First-principles data

With r2SCAN, we obtain for a neutral Se monovacancy (V<sub>Se</sub>) (next to 2 Mn and 1 Sn) in MnSnSe<sub>4</sub> in C2/m, no. 12 (36-atom supercell, referenced to the pure elements) (remark: doubtful: it includes the strain energy of another functional's geometry) a defect formation energy of 0.68 eV.
Calculations on a neutral Ar interstitial in Li2BaCaP2 in P-3m1 (54-atom cell, from the pure elements) with LDA (remark: doubtful: it includes the strain energy of another functional's geometry) yield a defect formation energy of 2.12 eV.